PBEsol run on orthorhombic Pt3GeS4 [Pmm2, #25] finished: N(E) within ~0.2 eV of EF = 0.489 states/eV per atom
rVV10 run on monoclinic C8H8Br4 [P2_1/c, #14], +2.25% biaxial strain in the (001) plane (remark: doubtful) finished: electron effective mass = 3.18 m0
PBEsol+SOC run on tetragonal Zn5Cu [P4/mmm, #123] finished: N(E) within ~0.2 eV of EF = 0.322 states/eV per atom
PET-OMat-S+D3(BJ) (machine-learned potential) run on orthorhombic Hg5STe4 [Imm2, #44] (remark: without LO-TO splitting) finished: maximum zone-center phonon frequency (no LO-TO splitting) = 234 cm⁻¹
PET-OMAD-S (machine-learned potential) run on orthorhombic MgCdZnHgSe4 [Pmm2, #25] finished: incompressibility = 52 GPa
r²SCAN run on Pt2Co2GeSi3 [Pm] finished: average volume per atom = 13.5 A^3/atom
PBEsol+DMFT run on tetragonal Sc2ZrTiCo4 [P4/mmm, #123] finished: highest long-lived on-site d-electron moment in the paramagnetic (PM) phase = 0.400 μ_B, largest instantaneous d-shell magnetic moment = 1.623 μ_B, quasi-particle mass in units of the bare band mass = 1.671
r²SCAN run on PtNiGe2 [Pm], -1.2% biaxial strain in the (100) plane finished: a-axis length = 6.093 Å, unit cell dimension b = 3.538 Å, unit-cell parameter c = 10.96 Å, crystallographic density Dx = 11.22 g cm⁻³, mean distance to the closest neighbouring atom = 2.402 Å, min. Ge–1NN distance = 2.358 Å
CHGNet 0.3.0 (machine-learned potential) run on rhombohedral YIn3B4O12 [R32, #155], at 16 GPa finished: average volume per atom = 10.5 A^3/atom
HSE12 run on Y2CoRu2 [Immm] finished: N(E) within ~0.2 eV of EF = 0.327 states/eV per atom, spin polarization near the Fermi level = -12.14 %, max. atomic spin moment ms = 2.147 μ_B
PBEsol+DMFT run on trigonal CoAu5In2Bi2 [P3m1, #156], at 2 GPa finished: highest long-lived on-site d-electron moment in the paramagnetic (PM) phase = 0.386 μ_B, largest instantaneous d-shell magnetic moment = 1.440 μ_B, quasi-particle mass in units of the bare band mass = 1.320
LDA run on trigonal Pd3TeSSe4 [P3m1, #156], +1.5% biaxial strain in the (0001) plane finished: N(E) within ~0.2 eV of EF = 0.444 states/eV per atom